First-principles data

CHGNet 0.3.0 (machine-learned potential) predicts that SnWO4 (I41md) has a highest Γ-point phonon frequency of the simulation cell of 634.6 1/cm.

SevenNet-l3i5 (machine-learned potential) predicts that Au1 Ge1 In1 S4 (I-4, tetragonal) has a highest Γ-point phonon frequency of the simulation cell of 343.9 1/cm.

rVV10 predicts that Mg1 Ni4 Zr1 (F-43m, cubic) has a highest Γ-point phonon frequency of the simulation cell of 343.9 1/cm, a Hill-averaged Poisson ratio of 0.300, a longitudinal acoustic velocity (polycrystalline average) of 5.858 km s⁻¹, a polycrystalline shear wave velocity of 3.129 km s⁻¹ and a Debye temperature from elastic constants of 435.0 K.

SevenNet-0+D3(BJ) (machine-learned potential) predicts that Ag1 C4 Cu1 N6 (C2/m, monoclinic) (m/n superlattice, m = 1, n = 1) (remark: doubtful: it relaxed to a cell whose proportions differ from the given one's by over 8%) has a highest Γ-point phonon frequency of the simulation cell of 2360 1/cm.